Simulation summary

CuNa2As(100) slab [Cmcm, no. 63] / the study of adsorption in HSE06+D4 (starting from r2SCAN's structures) / CO adsorption energy (HSE06+D4): -0.23 eV
ZnCu4 [I4/mmm, no. 139] / optB86b-vdW / mass per unit volume: 8.79 g/cm3 / energy above the lowest-energy combination of other phases: 25 meV atom⁻¹ / DOS at the Fermi level: 0.29 per eV per atom